Computed values

With PET-MAD-S 1.6 (machine-learned potential), we obtain for ordered In0.5Al0.5N (P3m1, no. 156) an average volume per atom of 12.9 Å³ per atom.

Calculations on PtNiGeSi (P21/m) with r²SCAN+rVV10 yield an average volume per atom of 14.1 Å³ per atom.